compound; space group; theory; remark; result
cubic SrTiO3; Pm-3m; vdW-DF-cx; the highest polar mode's; zone-center transverse-optic mode frequency ωTO 535 cm^-1
alpha-AgGaO2; #166; optB88-vdW; -; "aggregate shear modulus 46.6 GPa; E (polycrystalline average) 126 GPa; isotropic Poisson ratio ν 0.353; elastic stiffness coefficient c11 231 GPa; elastic stiffness coefficient c12 83.6 GPa; elastic stiffness coefficient c13 72.2 GPa"